Computed values

Task: estimate the harmonic transition-state theory on RPBE//rev-vdW-DF2 result for the reaction HF* → F* + H* on Ru/Si-terminated CsCl-type RuSi(110) precovered with 14.4 F per nm² (surface cell area 0.97 nm²) (remark: the surface itself rearranges; the layer rearranges into a lower form than its reference; an adsorbed state may be short-lived; the layer has a lower arrangement that the search missed; counts from the reactant's rearranged layer; the search may have missed a lower arrangement of the layer; may include a further rebuilding of the surface; the layer is metastable; the reactant is unbound in this method, so this means little).
Answer: 200 °C forward rate constant, log10(k/s⁻¹) -1.9, 300 °C forward rate constant, log10(k/s⁻¹) 0.7 and 400 °C forward rate constant, log10(k/s⁻¹) 2.6

Task: estimate the harmonic transition-state theory on optB88-vdW//rev-vdW-DF2 result for the reaction Al(CH3CH(CH2)CH3)(MeCp)* → Al(CH3CH(CH2)CH3)* + (MeCp)* on Al/Sc-terminated Al3Sc(111) (remark: the same calculation in rev-vdW-DF2 missed its lab check on barriers; no saddle, as the path falls straight to the products).
Answer: 200 °C forward rate constant, log10(k/s⁻¹) 10.3, 300 °C forward rate constant, log10(k/s⁻¹) 10.6, 400 °C forward rate constant, log10(k/s⁻¹) 10.8 and log10 of the backward rate constant in site⁻¹ s⁻¹ at 300 °C and unit coverages 3.7

Q: What does harmonic transition-state theory on RPBE//rev-vdW-DF2 give for the reaction Al(C2H5)3* → Al(C2H5)2* + C2H5* on Al-terminated RuAl(100) precovered with 2.5 acac per nm² (1.61 nm² cell, acac: acetylacetonate) (remark: may be too fast, as any rise to the separated fragments isn't counted; the reactant is unbound in this method, so this means little)?
A: The 200 °C forward rate constant, log10(k/s⁻¹) is 0.6, the 300 °C forward rate constant, log10(k/s⁻¹) is 2.8 and the 400 °C forward rate constant, log10(k/s⁻¹) is 4.3.

Task: estimate the harmonic transition-state theory on RPBE//rev-vdW-DF2 result for the reaction Ru(cymene)(tmm)* → Ru(cyclo[C(C(CH3)2)CHCHC(CH3)CHCH])(tmm)* + H* on Ru(0001) precovered with 7.5 NH per nm² (1.59 nm² cell, cymene: p-cymene, tmm: trimethylenemethane) (remark: the layer has a lower arrangement that the search missed; may be too fast, as any rise to the separated fragments isn't counted; the reactant is unbound in this method, so this means little).
Answer: 200 °C forward rate constant, log10(k/s⁻¹) -16.4, 300 °C forward rate constant, log10(k/s⁻¹) -11.4 and 400 °C forward rate constant, log10(k/s⁻¹) -7.9

Q: What does harmonic transition-state theory on rev-vdW-DF2 give for the reaction Cu(hfac)* + H* → Cu* + Hhfac* on Al/Cu-terminated θ-CuAl2(101) (Hhfac: hexafluoroacetylacetone (enol), hfac: hexafluoroacetylacetonate) (remark: this method missed its lab check on barriers; the saddle is only one stage's, and another may be higher; a lower path, on which other bonds change too, may exist; the barrier may be far too high, as the path may not begin at the reactant's lowest pose; DFT didn't follow the whole path)?
A: The log₁₀(k1/s⁻¹), forward step, per site with θ = 1 for each adsorbed reactant, T = 200 °C is -8.2, the log₁₀(k1/s⁻¹), forward step, per site with θ = 1 for each adsorbed reactant, T = 300 °C is -4.5, the log₁₀(k1/s⁻¹), forward step, per site with θ = 1 for each adsorbed reactant, T = 400 °C is -1.8 and the log10 of the backward rate constant in site⁻¹ s⁻¹ at 300 °C and unit coverages is 0.7.

Task: estimate the harmonic transition-state theory on RPBE//rev-vdW-DF2 result for the reaction IrO(Cp)* → Ir(Cp)* + O* on Ir(111) (remark: an adsorbate's ring lies on the surface, and has nearly left its metal; the barrier may be far too high, as the path may not begin at the reactant's lowest pose).
Answer: 200 °C forward rate constant, log10(k/s⁻¹) 12.1, 300 °C forward rate constant, log10(k/s⁻¹) 12.5 and 400 °C forward rate constant, log10(k/s⁻¹) 12.8

Q: What does harmonic transition-state theory on optB88-vdW//rev-vdW-DF2 give for the SiBrCl* → SiBr* + Cl* step on ZrSi₂(021) with Si termination and axes c < a < b (remark: the same calculation in rev-vdW-DF2 missed its lab check on barriers; the saddle is mainly another motion than the bond's breaking)?
A: The 200 °C forward rate constant, log10(k/s⁻¹) is 9.5, the 300 °C forward rate constant, log10(k/s⁻¹) is 10.0, the 400 °C forward rate constant, log10(k/s⁻¹) is 10.3 and the log10 of the backward rate constant in site⁻¹ s⁻¹ at 300 °C and unit coverages is 3.3.

Task: estimate the harmonic transition-state theory on rev-vdW-DF2 result for the reaction Ni(iPr-amd)2* → Ni(CH₃CH(CH₃)NC(CH₃)NC(CH₃)CH₃)(iPr-amd)* + H* on Al/Ni-terminated NiAl(110) precovered with 4.9 C₂H₅ per nm² (1.64 nm² cell, iPr-amd: N,N'-diisopropylacetamidinate) (remark: this method missed its lab check on clean surfaces' barriers; the barrier may be too high, as the path starts above the reactants' lowest state; may be too fast, as any rise to the separated fragments isn't counted).
Answer: 200 °C forward rate constant, log10(k/s⁻¹) -3.6, 300 °C forward rate constant, log10(k/s⁻¹) -0.9, 400 °C forward rate constant, log10(k/s⁻¹) 1.1 and log10 of the reactive uptake coefficient at 300 °C, excluding site blocking by the layer -12.4

Task: estimate the harmonic transition-state theory on optB88-vdW//rev-vdW-DF2 result for the reaction Al(CH3CH(CH2)CH3)(Me-amd)* → Al(Me-amd)* + CH3CH(CH2)CH3* on Al-terminated Ni2Al3(10-11) (Me-amd: N,N'-dimethylacetamidinate) (remark: the same calculation in rev-vdW-DF2 missed its lab check on barriers).
Answer: 200 °C forward rate constant, log10(k/s⁻¹) -4.9, 300 °C forward rate constant, log10(k/s⁻¹) -1.7, 400 °C forward rate constant, log10(k/s⁻¹) 0.5 and log10 of the backward rate constant in site⁻¹ s⁻¹ at 300 °C and unit coverages 0.3

Task: estimate the harmonic transition-state theory on r²SCAN+rVV10//rev-vdW-DF2 result for the surface reaction SiH₂I₂_ads → SiH₂I_ads + I_ads on tetragonal MoSi₂(110) terminated by both Mo and Si atoms (remark: the same calculation in rev-vdW-DF2 missed its lab check on barriers; it probably has a faster way to split; further bonds break past the saddle).
Answer: 200 °C forward rate constant, log10(k/s⁻¹) 10.7, 300 °C forward rate constant, log10(k/s⁻¹) 11.0, 400 °C forward rate constant, log10(k/s⁻¹) 11.3, log10 of the backward rate constant in site⁻¹ s⁻¹ at 300 °C and unit coverages 10.3 and base-10 logarithm of the reactive sticking coefficient at 300 °C 0.0

Task: estimate the harmonic transition-state theory on optB88-vdW//rev-vdW-DF2 result for *MoF₆ → *MoF₅ + *F on Mo(321) predosed with aluminum to 5.4 atoms nm⁻² (surface cell area 1.11 nm²) (remark: the same calculation in rev-vdW-DF2 missed its lab check on clean surfaces' barriers; may be too fast, as any rise to the separated fragments isn't counted).
Answer: 200 °C forward rate constant, log10(k/s⁻¹) 12.8, 300 °C forward rate constant, log10(k/s⁻¹) 12.8, 400 °C forward rate constant, log10(k/s⁻¹) 12.8 and base-10 logarithm of the reactive sticking coefficient at 300 °C 0.0

Q: What does harmonic transition-state theory on optB88-vdW//rev-vdW-DF2 give for the reaction Ta(CH₃)₃Cl₂* → Ta(CH₃)₂Cl₂* + CH₃* on Al-terminated Al₃Ta(110) whose surface already holds 3.6 CH₃CH(CH₂)CH₃ per nm² (surface cell area 1.4 nm²) (remark: the same calculation in rev-vdW-DF2 missed its lab check on clean surfaces' barriers; may be too fast, as any rise to the separated fragments isn't counted; DFT didn't follow the whole path)?
A: The 200 °C forward rate constant, log10(k/s⁻¹) is -0.6, the 300 °C forward rate constant, log10(k/s⁻¹) is 1.6, the 400 °C forward rate constant, log10(k/s⁻¹) is 3.1 and the log10 of the reactive uptake coefficient at 300 °C, excluding site blocking by the layer is -10.2.

Task: estimate the harmonic transition-state theory on optB88-vdW//rev-vdW-DF2 result for dissociation of adsorbed SiH₃Cl into SiH₃* and Cl* on Si-terminated WSi₂(112) (tetragonal phase) bearing 9.6 CO per nm² (surface cell area 1.24 nm²) (remark: the same calculation in rev-vdW-DF2 missed its lab check on clean surfaces' barriers; the surface itself rearranges; the layer rearranges into a lower form than its reference; an adsorbed state may be short-lived; the layer has a lower arrangement that the search missed; counts from the reactant's rearranged layer; the top may be too high, as its layer is in a higher form than the reactant's; the search may have missed a lower arrangement of the layer; may include a further rebuilding of the surface; the layer is metastable).
Answer: 200 °C forward rate constant, log10(k/s⁻¹) -4.0, 300 °C forward rate constant, log10(k/s⁻¹) -1.2 and 400 °C forward rate constant, log10(k/s⁻¹) 0.7

Q: What does harmonic transition-state theory on optB88-vdW//rev-vdW-DF2 give for H loss from SiH₃N(CH₃)₂* to give SiH₂N(CH₃)₂* and H* on the Si-terminated (110) facet of Mo₃Si already carrying 8.9 Si adatoms per nm² (surface cell area 1.35 nm²) (remark: the same calculation in rev-vdW-DF2 missed its lab check on clean surfaces' barriers; may be too fast, as any rise to the separated fragments isn't counted)?
A: The 200 °C forward rate constant, log10(k/s⁻¹) is 7.3, the 300 °C forward rate constant, log10(k/s⁻¹) is 8.1, the 400 °C forward rate constant, log10(k/s⁻¹) is 8.7 and the base-10 logarithm of the reactive sticking coefficient at 300 °C is -2.7.

Task: estimate the harmonic transition-state theory on RPBE//rev-vdW-DF2 result for the elementary step Ti(CH₂)Cl₃* → TiCl₃* + CH₂* on Ti₅Si₃(0001) with mixed Si/Ti termination (remark: the program warned about an electronic state).
Answer: 200 °C forward rate constant, log10(k/s⁻¹) 13.0, 300 °C forward rate constant, log10(k/s⁻¹) 13.1, 400 °C forward rate constant, log10(k/s⁻¹) 13.1 and log10 of the backward rate constant in site⁻¹ s⁻¹ at 300 °C and unit coverages 0.1

Task: estimate the harmonic transition-state theory on RPBE//rev-vdW-DF2 result for the reaction CCHC(O)O* → CCHCO* + O* on Pt(111).
Answer: 200 °C forward rate constant, log10(k/s⁻¹) -4.0, 300 °C forward rate constant, log10(k/s⁻¹) -1.0, 400 °C forward rate constant, log10(k/s⁻¹) 1.1 and log10 of the backward rate constant in site⁻¹ s⁻¹ at 300 °C and unit coverages 3.5

Q: What does harmonic transition-state theory on RPBE//rev-vdW-DF2 give for the reaction Rh(EtCp)(chd)* + H* → Rh(chd)* + EtCpH* on Rh(211) (EtCpH: 1-ethylcyclopentadiene, chd: 1,3-cyclohexadiene) (remark: an adsorbate's ring lies on the surface, and has nearly left its metal; the path may rise further; only an estimate, as no saddle converged)?
A: The log₁₀(k1/s⁻¹), forward step, per site with θ = 1 for each adsorbed reactant, T = 200 °C is -16.5, the log₁₀(k1/s⁻¹), forward step, per site with θ = 1 for each adsorbed reactant, T = 300 °C is -11.2 and the log₁₀(k1/s⁻¹), forward step, per site with θ = 1 for each adsorbed reactant, T = 400 °C is -7.5.

Task: estimate the harmonic transition-state theory on r²SCAN+rVV10//rev-vdW-DF2 result for the reaction CCH2NH2* → CCHNH2* + H* on Co/Si-terminated CoSi2(110) (remark: the same calculation in rev-vdW-DF2 missed its lab check on barriers).
Answer: 200 °C forward rate constant, log10(k/s⁻¹) 4.7, 300 °C forward rate constant, log10(k/s⁻¹) 6.3, 400 °C forward rate constant, log10(k/s⁻¹) 7.4 and log10 of the backward rate constant in site⁻¹ s⁻¹ at 300 °C and unit coverages 6.4

Task: estimate the harmonic transition-state theory on rev-vdW-DF2 result for the elementary step NH₃(ads) + O(ads) → NH₂(ads) + OH(ads) on ScSi(010) (Sc/Si termination, axes c < a < b) (remark: this method missed its lab check on barriers; a lower minimum lies just before the saddle).
Answer: log₁₀(k1/s⁻¹), forward step, per site with θ = 1 for each adsorbed reactant, T = 200 °C 9.0, log₁₀(k1/s⁻¹), forward step, per site with θ = 1 for each adsorbed reactant, T = 300 °C 9.5 and log₁₀(k1/s⁻¹), forward step, per site with θ = 1 for each adsorbed reactant, T = 400 °C 9.8

Task: estimate the harmonic transition-state theory on r²SCAN+rVV10//rev-vdW-DF2 result for the reaction Co(iPr-amd)2* → Co(CH3CH(CH2)NC(CH3)NCH(CH3)CH3)(iPr-amd)* + H* on Co/Si-terminated CoSi(100) precovered with 20.5 Co per nm² (1.56 nm² cell, iPr-amd: N,N'-diisopropylacetamidinate) (remark: the same calculation in rev-vdW-DF2 missed its lab check on clean surfaces' barriers; the energy of spin polarization is rev-vdW-DF2's; the slab's lower magnetic state isn't used; may be too fast, as any rise to the separated fragments isn't counted; may be off by tenths of an eV, from the treatment of spin; may be bound too weakly, as this method favours another spin).
Answer: 200 °C forward rate constant, log10(k/s⁻¹) 7.8, 300 °C forward rate constant, log10(k/s⁻¹) 8.7 and 400 °C forward rate constant, log10(k/s⁻¹) 9.3

Task: estimate the harmonic transition-state theory on rev-vdW-DF2 result for the reaction Zn(C2H5)2Cl* + WO2Cl* → WO2(C2H5)Cl* + Zn(C2H5)Cl* on W(110) (remark: this method missed its lab check on barriers; a bond is so stretched that an adsorbate may be little more than its pieces; the barrier may be far too high, as the path may not begin at the reactant's lowest pose; the path may not begin at the reactant's pose; only an estimate, as no saddle converged; a reactant or product has no intact minimum).
Answer: log₁₀(k1/s⁻¹), forward step, per site with θ = 1 for each adsorbed reactant, T = 200 °C 9.6, log₁₀(k1/s⁻¹), forward step, per site with θ = 1 for each adsorbed reactant, T = 300 °C 10.1 and log₁₀(k1/s⁻¹), forward step, per site with θ = 1 for each adsorbed reactant, T = 400 °C 10.5

Task: estimate the harmonic transition-state theory on r²SCAN+rVV10//rev-vdW-DF2 result for hydrogen loss from adsorbed SiH₂Cl₂ (SiH₂Cl₂* → SiHCl₂* + H*) on the Si-terminated C54-TiSi₂(111) slab carrying 4.4 preadsorbed CH₃CH(CH₃)O/nm² (surface cell area 1.36 nm²) (remark: the same calculation in rev-vdW-DF2 missed its lab check on clean surfaces' barriers; the surface itself rearranges; the layer rearranges into a lower form than its reference; an adsorbed state may be short-lived; the layer has a lower arrangement that the search missed; counts from the reactant's rearranged layer; the top may be too high, as its layer is in a higher form than the reactant's; the search may have missed a lower arrangement of the layer; getting through the layer probably has a higher barrier).
Answer: 200 °C forward rate constant, log10(k/s⁻¹) -0.4, 300 °C forward rate constant, log10(k/s⁻¹) 1.6 and 400 °C forward rate constant, log10(k/s⁻¹) 3.0

Q: What does harmonic transition-state theory on optB88-vdW//rev-vdW-DF2 give for the reaction AlHF* → AlF* + H* on Al-terminated D023-ZrAl3(110) (remark: the same calculation in rev-vdW-DF2 missed its lab check on barriers)?
A: The 200 °C forward rate constant, log10(k/s⁻¹) is 9.8, the 300 °C forward rate constant, log10(k/s⁻¹) is 10.5, the 400 °C forward rate constant, log10(k/s⁻¹) is 11.0 and the log10 of the backward rate constant in site⁻¹ s⁻¹ at 300 °C and unit coverages is 12.2.

Q: What does harmonic transition-state theory on r²SCAN+rVV10//rev-vdW-DF2 give for H loss from Si₂H₆* to give SiH₃SiH₂* and H* on the Si-terminated (111) facet of NiSi₂ already carrying 15.6 Si adatoms per nm² (surface cell area 1.15 nm²) (remark: the same calculation in rev-vdW-DF2 missed its lab check on clean surfaces' barriers)?
A: The 200 °C forward rate constant, log10(k/s⁻¹) is 5.1, the 300 °C forward rate constant, log10(k/s⁻¹) is 6.3, the 400 °C forward rate constant, log10(k/s⁻¹) is 7.2 and the base-10 logarithm of the reactive sticking coefficient at 300 °C is -6.1.

Task: estimate the harmonic transition-state theory on rev-vdW-DF2 result for the dissociation of adsorbed MoNBr₃ into adsorbed MoNBr₂ and Br on Mo/N-terminated β-Mo₂N(001) (remark: this method missed its lab check on barriers).
Answer: 200 °C forward rate constant, log10(k/s⁻¹) 12.1, 300 °C forward rate constant, log10(k/s⁻¹) 12.1, 400 °C forward rate constant, log10(k/s⁻¹) 12.2 and log10 of the backward rate constant in site⁻¹ s⁻¹ at 300 °C and unit coverages 10.9

Q: What does harmonic transition-state theory on RPBE//rev-vdW-DF2 give for the reaction Ni(CH2CHCH2)(Cp)* + H* → Ni(Cp)* + CH3CHCH2* on Ni-terminated δ-Ni2Si(100) (axes b < a < c) precovered with 7.6 H per nm² (surface cell area 1.05 nm²) (remark: the layer rearranges into a higher form than its reference, and a lower one may exist; an adsorbate's ring lies on the surface, and has nearly left its metal; the barrier may be too low, as DFT didn't follow the whole path; DFT didn't follow the whole path; may be too fast, as any rise to the separated fragments isn't counted)?
A: The log₁₀(k1/s⁻¹), forward step, per site with θ = 1 for each adsorbed reactant, T = 200 °C is 5.1, the log₁₀(k1/s⁻¹), forward step, per site with θ = 1 for each adsorbed reactant, T = 300 °C is 6.4 and the log₁₀(k1/s⁻¹), forward step, per site with θ = 1 for each adsorbed reactant, T = 400 °C is 7.4.

Q: What does harmonic transition-state theory on RPBE//rev-vdW-DF2 give for the reaction CH2CCHC(CH2)O* → CH2CCHCCH2* + O* on Al/Cu-terminated η2-CuAl(001) (axes b < c < a) (remark: a much lower path may exist)?
A: The 200 °C forward rate constant, log10(k/s⁻¹) is -4.0, the 300 °C forward rate constant, log10(k/s⁻¹) is -1.0, the 400 °C forward rate constant, log10(k/s⁻¹) is 1.1 and the log10 of the backward rate constant in site⁻¹ s⁻¹ at 300 °C and unit coverages is -4.5.

Task: estimate the harmonic transition-state theory on r²SCAN+rVV10//rev-vdW-DF2 result for the surface reaction SiH₂I₂* → SiHI₂* + H* on the (111) face of NiSi with mixed Ni–Si termination and 1.9 preadsorbed OCH(CH3)CH2N(CH3)2 per nm² (1.54 nm² cell, dmap: 1-dimethylamino-2-propoxide) (remark: the same calculation in rev-vdW-DF2 missed its lab check on clean surfaces' barriers; the layer has a lower arrangement that the search missed).
Answer: 200 °C forward rate constant, log10(k/s⁻¹) 12.6, 300 °C forward rate constant, log10(k/s⁻¹) 12.7, 400 °C forward rate constant, log10(k/s⁻¹) 12.8 and log10 of the reactive uptake coefficient at 300 °C, excluding site blocking by the layer 0.0